crystal & space group & case & method & remark & result \\
\hline
tetragonal Sn2Co4CuMn & P4/mmm & under biaxial strain of -0.75% in the (001) plane & DFT-HSE06 & doubtful: the cell isn't fully relaxed & D(E) averaged from about 0.4 eV below to about 0.4 eV above EF 0.311 states/eV per atom; spin polarization near the Fermi level -24.93 %; largest local magnetic moment (spin contribution) 4.042 μB; E_strain 0.499 meV per atom; mean biaxial stress (tension positive) -0.191 GPa \\
rhombohedral Cu2Rh7Sr3 & R-3m & under an applied pressure of 5 GPa & optB88-vdW & - & D(E) averaged from about 0.4 eV below to about 0.4 eV above EF 1.131 states/eV per atom \\
orthorhombic Al3Ga3N5Sb & Pmm2 & - & DFT-r2SCAN & - & D(E) averaged from about 0.4 eV below to about 0.4 eV above EF 0.097 states/eV per atom \\
orthorhombic CoTa & Pmma & at the lattice parameters of TaIr & HSEsol+SOC & - & D(E) averaged from about 0.4 eV below to about 0.4 eV above EF 0.729 states/eV per atom \\
orthorhombic AsSe (arsenic monoselenide) & Cmc2_1 & under an applied pressure of 4.5 GPa & vdW-DF-C09 & - & D(E) averaged from about 0.4 eV below to about 0.4 eV above EF 0.381 states/eV per atom \\
orthorhombic NbHf3O8 & Cmmm & ε_[010] = +1.5%, uniaxial & optPBE-vdW & - & D(E) averaged from about 0.4 eV below to about 0.4 eV above EF 0.415 states/eV per atom \\
La2CoGa8 & P4/mmm & -2% uniaxial strain along [100] & DFT-r2SCAN & - & D(E) averaged from about 0.4 eV below to about 0.4 eV above EF 0.375 states/eV per atom; E_strain 3.996 meV per atom; uniaxial stress σ (positive in tension) -3.037 GPa \\
trigonal Fe3SrBa2O9 & P-3m1 & +2.25% shear, axes [11-20] and [1-100] & r2SCAN+rVV10 & doubtful: the cells may differ in a second way, such as a distortion that only some of them made, so their differences needn't come from the stated change & D(E) averaged from about 0.4 eV below to about 0.4 eV above EF 0.140 states/eV per atom; spin polarization near the Fermi level 35.61 %; largest local magnetic moment (spin contribution) 3.316 μB \\
orthorhombic VTiMo2Se8 & Pmm2 & - & DFT-r2SCAN & - & D(E) averaged from about 0.4 eV below to about 0.4 eV above EF 0.465 states/eV per atom; spin polarization near the Fermi level -9.43 %; largest local magnetic moment (spin contribution) 0.905 μB \\
Ba2SrAl2SnO9 & P-3m1 & +2.25% biaxial strain in the (0001) plane, other dimensions held & TM & - & D(E) averaged from about 0.4 eV below to about 0.4 eV above EF 0.707 states/eV per atom \\
Ba3Cu6SiGe2 & C2/m & +2.25% biaxial strain in the (001) plane, other dimensions held & DFT-PBEsol & - & D(E) averaged from about 0.4 eV below to about 0.4 eV above EF 0.424 states/eV per atom; mean biaxial stress (tension positive) 4.037 GPa \\
monoclinic Pt4WMoSi6 & Pm & (001)-plane biaxial strain: -3%, cell clamped out of plane & OFR2 & - & D(E) averaged from about 0.4 eV below to about 0.4 eV above EF 0.204 states/eV per atom \\
tetragonal Co4FeV3 & I4/mmm & - & DFT-PBEsol & - & D(E) averaged from about 0.4 eV below to about 0.4 eV above EF 1.121 states/eV per atom; largest local magnetic moment (spin contribution) 1.210 μB \\
YNi7Al4 & Pm & - & HISS & - & D(E) averaged from about 0.4 eV below to about 0.4 eV above EF 0.272 states/eV per atom \\
tetragonal CrBaS2 & P4/nmm & 90° spin spiral & DFT (LDA) & - & D(E) averaged from about 0.4 eV below to about 0.4 eV above EF 0.350 states/eV per atom; largest local magnetic moment (spin contribution) 2.852 μB; relative energy (ferromagnetic start = 0) 9.787 meV per Cr atom \\
trigonal Ge3Si2C & P3m1 & ε_[0001] = -3%, uniaxial & r2SCAN-L & - & D(E) averaged from about 0.4 eV below to about 0.4 eV above EF 0.102 states/eV per atom \\